AlCdSbSe (112̄0) surface [R3m, rhombohedral], 19.5 Å film; DFT-r2SCAN; surface energy σ 0.48 J m⁻²
Ni6Ge2Si [P-62m], (10-10) surface, 16.7 Å film; DFT (LDA) (remark: doubtful: it includes the strain energy of another functional's geometry); surface energy σ 2.24 J m⁻²
CaWO₄ (calcium tungstate) [P2/c, monoclinic], (0 1 0) facet, 17.3 Å film; DFT-HSE06; surface energy σ 0.35 J m⁻²
Bi₂MgZr₆ (101̄0) surface [P6̄2m, hexagonal], 6.7 Å film; DFT-PBEsol; surface energy σ 1.54 J m⁻²
Al₂Ru (1 0 0) surface [Fddd, orthorhombic], 5.9 Å film; DFT-PBEsol; surface energy σ 2.57 J m⁻²
Al₂GeLa₂ (1 0 0) surface [Cmcm, orthorhombic], 6.1 Å film; PET-OMat-S (machine-learned potential) (remark: doubtful: the cells may differ in a second way, such as a distortion that only some of them made, so their differences needn't come from the stated change); surface energy σ 0.94 J m⁻²
ClF₂GeK (0 1 0) surface [P2₁/m, monoclinic], 11.7 Å film; DFT-PBEsol; surface energy σ 0.14 J m⁻²
Bi₂NTi₆ (0001) surface [P3̄m1, trigonal], 4.8 Å film; PET-OMAD-S (machine-learned potential); surface energy σ 1.38 J m⁻²
Ag₂Ba₄Pt (1 1 0) surface [C2/m, monoclinic], 9.0 Å film; MACE-MPA-0 (machine-learned potential); surface energy σ 0.37 J m⁻²
Cd₂HgS₅Zn₂ (0 1 0) surface [Cm, monoclinic], 6.0 Å film; DFT-r2SCAN; surface energy σ 0.46 J m⁻²
MoNTa (112̄0) surface [R3m, rhombohedral], 4.4 Å film; BEEF-vdW (remark: doubtful: it includes the strain energy of another functional's geometry); surface energy σ 2.60 J m⁻²
Ti4InGa [C2/m], (110) surface, 11.4 Å film; SevenNet-0 (machine-learned potential); surface energy σ 1.56 J m⁻²